DFT results

Silicon at a substitutional gallium site at the extrinsic stacking fault on the (111) plane in GaAs in F4̄3m (charge +1) was studied in r2SCAN (VASP) (remark: not checked against measurements; uncertain by about 0.005 eV from the potential step across the fault), where its segregation energy (on the site nearest the fault plane, negative if bound, from the side of the polar fault on which the guest's energy is lower) equals -0.015 eV. Mo-site Bi at the energy barrier top for 1/2[11̄1] shear on (110) in Mo in Im3̄m was studied in DFT (r2SCAN) (remark: not checked against measurements; the reference site may not be converged), where its segregation energy (on the site nearest the fault plane, negative if bound) equals -1.084 eV and its change in the fault energy per 1% of sites (estimated for a dilute random solution) equals -45.4 mJ/m². Within PBEsol on r2SCAN geometries, substitutional Ge on the Ni sublattice at an anti-phase boundary on (110) in NiAl in Pm3̄m (with a shift of 1/2[1-11], after sliding sideways from the ideal structure) (remark: not checked against measurements) is found to have a segregation energy (on the site nearest the fault plane, negative if bound) of -0.696 eV. Iodine on a selenium site at a coherent twin boundary (CTB) on (111) in ZnSe in F4̄3m (a rotation twin, charge +1) was studied in PBEsol on r2SCAN geometries (remark: not checked against measurements), where its segregation energy (on the site nearest the fault plane, negative if bound, from the side of the polar fault on which the guest's energy is lower) equals -0.013 eV. Within RPBE on r2SCAN geometries, Zr on Rh's site at the coherent twin boundary on (111) in Rh in Fm-3m (remark: not checked against measurements) is found to have a segregation energy (on the site nearest the fault plane, negative if bound) of -0.045 eV and a segregation energy (on the lowest site near the fault, negative if bound) of -0.120 eV. Al on Ru's site at the coherent twin boundary on (111) in Ru in Fm-3m was studied in DFT (r2SCAN) (remark: not checked against measurements; the reference site may not be converged), where its segregation energy (on the site nearest the fault plane, negative if bound) equals 0.074 eV and its segregation energy (on the lowest site near the fault, negative if bound) equals -0.070 eV. Ge on Pt's site at the intrinsic stacking fault on (111) in Pt in Fm-3m was studied in RPBE on r2SCAN geometries (remark: not checked against measurements; a lower structure may be missing; may be too low, as whole planes slid), where its segregation energy (on the site nearest the fault plane, negative if bound) equals -0.565 eV. Within RPBE on r2SCAN geometries, aluminum on a copper site at a coherent twin boundary (CTB) on (111) in Cu in Fm3̄m (remark: not checked against measurements) is found to have a segregation energy (on the site nearest the fault plane, negative if bound) of -0.035 eV. Se on N's site at the inversion domain boundary of the type IDB* on (10-10) in InN in P63mc (charge +1) was studied in DFT (r2SCAN) (remark: not checked against measurements), where its segregation energy (on the site nearest the fault plane, negative if bound) equals -0.002 eV and its segregation energy (on the lowest site near the fault, negative if bound) equals -0.056 eV. Ar interstitial at the (111) ISF in Ge in Fd3̄m (charge 0) was studied in HSE06 on r2SCAN geometries (VASP) (remark: not checked against measurements), where its segregation energy (on the lowest site in the fault, negative if bound) equals -1.403 eV. Li replacing Zn at the I_1 fault, (0001) plane, in ZnO in P6₃mc (charge -1) was studied in PBEsol on r2SCAN geometries (remark: not checked against measurements), where its segregation energy (on the site nearest the fault plane, negative if bound, from the side of the polar fault on which the guest's energy is lower) equals 0.065 eV and its segregation energy (on the lowest site near the fault, negative if bound, from the side of the polar fault on which the guest's energy is lower) equals 0.004 eV. the Nb_Ti defect 1.0 Å beneath the Si-terminated (111) surface of C54-TiSi₂ (axes a < b < c) was studied in BEEF-vdW on rescaled rev-vdW-DF2 geometries (remark: the same calculation in rev-vdW-DF2 missed its lab check on pure metals; the clean surface is partly reconstructed; reference state: run without spin, though it may be magnetic), where its segregation energy (from the like site 4.7 Å deep, negative if this site is favored) equals 0.17 eV.